When the metathesis reaction BBr₃ + AlCl₃ → BBr₂Cl + AlBrCl₂ in the gas phase is calculated with transition-state theory with Eckart tunneling on ωB97M-V//ωB97X-D3(BJ) (remark: not checked against measurements; overstated, as the saddle lies below the reactants), the log10 of the reaction efficiency k/k$_{coll}$ at 100 °C in the high-pressure limit is -1.9, the log10 of the reaction efficiency k/k$_{coll}$ at 200 °C in the high-pressure limit is -2.7, the log10 of the reaction efficiency k/k$_{coll}$ at 300 °C in the high-pressure limit is -3.2 and the log10 of the reaction efficiency k/k$_{coll}$ at 400 °C in the high-pressure limit is -3.5.

When the reaction [C5H7O2]* + Ru(chd)(CO)3 → [C5H7O2]Ru(chd)(CO)2* + CO (Ru(chd)(CO)3 = tricarbonyl(1,3-cyclohexadiene)ruthenium) at a full inhibitor layer of acetylacetone (enol) (bound by Hacac + NH2* → C5H7O2* + NH3; 3.4 per nm²) on a-Si$_3$N$_4$ surface bearing 4.3 NH$_2$ groups and 4.3 NH groups per nm² (1.16 nm² periodic slab, gas held at 10 Pa) is calculated with transition-state theory on rev-vdW-DF2//r²SCAN+rVV10 (remark: not checked against measurements; its edge-sharing tetrahedra may be unusually reactive; no saddle was found; one patch of a glass that a learned potential made; the products lie above the transition state; the slab has a lower form; with estimated vibrations), the log10 of the reactive sticking probability at 250 °C is -11.9.